At the r²SCAN level, a (010)-oriented surface of Sr2Sc2O5 (strontium scandium oxide) (space group C2/m) (6.2 Å film) shows an electron affinity of 0.97 eV. At the r²SCAN level, a two-dimensional structure of MoReS4 (molybdenum rhenium sulfide) shows an electron affinity of 4.43 eV. At the HSEsol+SOC level, a (11-20)-oriented surface of Cd2In2O5 (cadmium indium oxide) (space group R3m) (5.3 Å film) shows an electron affinity of 4.40 eV. At the LDA level, a two-dimensional structure of In2SiS3 (space group P-1) (1 layer) shows an electron affinity of 2.88 eV. According to GGA-PBEsol, a (010)-oriented surface of double perovskite LiLa2SbO6 (5.7 Å film) has an electron affinity of 3.18 eV. According to PBEsol+D3(BJ), a (100)-oriented surface of SnGe4C (space group I-4m2) (3.8 Å film, hydrogen-capped) has an electron affinity of 3.92 eV. At the GGA-PBEsol level, the (110) surface of SnSTe (space group Imma) (11.1 Å film) shows an electron affinity of 5.33 eV. According to HSE06, a (110)-oriented surface of anatase TiO2 (4.0 Å film) has an electron affinity of 3.58 eV. As measured, TiO2 (anatase, I41/amd) has an electron affinity of 4.1 eV (conduction band minimum relative to vacuum).